Calculated properties

When alpha-Si3N4 (+2.4% (10-10) biaxial strain) is calculated with GFN1-xTB (tight binding), the strain energy is 13.90 meV atom⁻¹ and the average in-plane stress (tensile positive) is 7.948 GPa.
When PdHfSi2 [Pmc21, #26] is calculated with PBEsol, the mass per unit volume is 8.939 g cm⁻³, the average distance from each atom to its closest neighbor is 2.502 Å, the a is 3.661 Å, the b-axis length is 4.925 Å, the length of lattice vector c is 7.028 Å and the average of the 7 shortest interatomic distances from the Hf site is 2.690 Å.